DFT results

r²SCAN predicts that Ta2NSe2 (P-3m1, No. 164) has a v_F (rms) of 5.80 10⁵ m/s and an average in-plane plasma frequency (r2SCAN) of 4.74 eV. r2SCAN, for the best-conducting or the mean polarisation gives Li4ZrPt3Au2 (P4/mmm, No. 123) (remark: above a zero of ε1 at 4.61 eV that is too damped to count) a lowest plasmon energy ħω_p (highest-conductivity or averaged polarization) of 10.08 eV. HSE predicts that NaBaRhH6 (F-43m, No. 216) has a calculated band gap of 4.37 eV. r2SCAN+rVV10 gives BeP2O6 (C2221) (remark: without LO-TO splitting) a highest Γ-point phonon frequency of 1358 cm⁻¹. r2SCAN+rVV10 gives AlPO4 (aluminium phosphate) (C2221, No. 20) a maximum phonon frequency ω_max at the Gamma point (no NAC) of 1210 cm⁻¹, a position of the strongest Raman peak between 120 and 400 cm⁻¹ of 289 cm⁻¹, a Raman efficiency of the most intense line between 120 and 400 cm⁻¹ of 14.9 10⁻⁹ per cm and steradian, a total Raman dS/dΩ (non-LO modes, 120–400 cm⁻¹) of 32.0 10⁻⁹ per cm and steradian and an area of the dominant Raman band in the 120–400 cm⁻¹ window normalised to the whole-spectrum area of 18 %. the Bethe-Salpeter equation (on r2SCAN's bands) gives InCl3 (indium(III) chloride) (P63/mmc, No. 194) a first bright exciton's total oscillator strength of 0.53 per nm³, an energy of the lowest singlet exciton relative to the lowest triplet of 149.3 meV, a lowest bright exciton oscillator strength for optimally polarised light of 0.8 per nm³, a S_1 exciton binding energy (BSE) of 1.633 eV and an energy of the first bright exciton relative to the lowest singlet of 926 meV. phonons alone in PBEsol, at 300 K predicts that rock-salt HfN (Fm-3m) has a 300 K mean free path of conduction electrons of 6.1 nm. r²SCAN gives Sr2Pt (R-3m) a magnetic moment per atom of 0.00 μB per atom. a fit to the RPA's screening (on r2SCAN's bands) gives K2Hg5Se6 (P1, No. 1) a range-separation parameter μ of 1.18 Å⁻¹. r²SCAN gives TlNbO3 (thallium niobate) (Pm-3m, No. 221) a density ρ of 8.62 g cm⁻³, an energy above the convex hull of competing phases of 92 meV per atom and an energy of cohesion of 5.64 eV/atom. r2SCAN+rVV10 gives ZrOSe (P4/nmm, No. 129) a heat of formation of -2.67 eV/atom. PBEsol, Reuss's bound at 300 K gives LiZn2 (Cmmm, No. 65) a B_R (300 K, PBEsol) of 51 GPa.